DFT results

1. monoclinic HfZr2TaS8 (space group C2/m, no. 12), Se on the S site (SeS) (site 3 of 4), 1 out of 16: PET-OMat-S (machine-learned potential) (remark: doubtful: it includes the strain energy of another functional's geometry) substitution energy 0.38 eV